DFT results

formula, symmetry, case, theory, calculated energy band gap [eV]
Ca2CuF8, #12, "(100) slab, 13.3 Å film", PBEsol+DMFT, 0.00
AuInPd3, #63, "(100) slab, 4.6 Å film", HSE06, 0.00
V4W5, #12, "(001) slab, 6.5 Å film", HSE06, 0.00
AsCaLi4P, #10, -, LDA, 0.88
CdCoOS, #129, "(101) slab, 10.2 Å film", LDA, 0.00
Br2Cl4CsRbRu, #119, -, PBEsol, 0.00
Br4Cd2I4PbSn, #2, -, LC-ωPBE, 7.45
AuCs3O, #194, -, HSE06, 2.53